First-principles data

monoclinic Zn3NCl2I (Pm, #6) by r2SCAN+rVV10 (remark: without LO-TO splitting) → highest-frequency Γ mode without LO–TO splitting 607 cm^-1
tetragonal NbPd2Al (P4/mmm, #123) by hybrid DFT (HSE06) (remark: without LO-TO splitting) → highest-frequency Γ mode without LO–TO splitting 307 cm^-1